crystal  case  functional  remark  result
a-In-Ga-O (cation ratio In:Ga = 1:5)  O atom (bonded to 3 Ga; 2.76 Å from the defect) at interstitial H (charge -1; as H on metal; nearest metals Ga at 1.5 Å, Ga at 2.7 Å, Ga at 2.9 Å, In at 3.2 Å and Ga at 3.3 Å)  HSE06 on r²SCAN geometries  such values missed their lab check; a learned potential made the glass; usually not the lowest form at this charge; includes a lasting rearrangement of the glass  C_Q (e²qQ/h) of ¹⁷O 6.11 MHz
a-In-Zn-O (cation ratio In:Zn = 1:1)  O atom (bonded to 2 In and 2 Zn; to 1 In and 2 Zn without the defect; 3.11 Å from the defect) at an O vacancy (charge 0; the missing O was bonded to 2 In and 2 Zn; nearest metals In at 1.4 Å, Zn at 1.7 Å, In at 2.6 Å, Zn at 2.7 Å and Zn at 3.0 Å)  r2SCAN  such values missed their lab check; a learned potential made the glass; it may ionize in a larger cell  C_Q (e²qQ/h) of ¹⁷O 1.66 MHz; ηQ 0.87